Calculated properties

initially clean Mo(110) with 14.3 S atoms added per nm², recoil ejection of S from the surface, kick along the outward normal to the S atom, which has 1 S-Mo bond to the surface and is outermost, 0.84 nm² cell at 0 K, one trajectory after a recoil of 6.231 eV | r2SCAN molecular dynamics | sphere-integrated magnetic moment on the S after 127.18 fs: 1.01 μ_B